Calculated properties

| compound | system | functional | remark | (−2/−1) double acceptor level below the conduction band [eV] | (−2/−1) double acceptor level above the valence band [eV] |
|---|---|---|---|---|---|
| a-InGaZnO4 with interstitial O | at a site where it rests at charge 0 as a peroxide ion, with O bonded to Ga at 1.87 Å, Zn at 2.24 Å, and O bonded to Zn at 2.02 Å, Zn at 2.17 Å, In at 2.31 Å | HISS | a learned potential made the glass; not checked against measurements, and a related check on crystals missed; a single hole may be bound too weakly; one site in one model | 1.78 | 1.77 |